CHCCCH on Ru(10-15) | rev-vdW-DF2 | shortest adsorbate-to-substrate C–Ru bond distance: 2.07 angstrom | maximum C–H bond distance in the adsorbate: 1.11 angstrom | length of the longest C-C bond within the adsorbed species: 1.43 angstrom